First-principles data

α-cristobalite SiO2(101) with 4.9 F atoms per nm², etch step (*O)2SiF2 + HF(g) + H2O(g) → (*O)SiF3 + *OH + H2O(g) (HF breaking the Si-O back bond, with H2O as the proton's relay; once the site has reacted with 1 HF), 1.63 nm² slab cell / r²SCAN+rVV10 / Bader charge of the reacting Si atom at the transition state: 3.39 e / Bader charge of the reacting F atom at the transition state: -0.85 e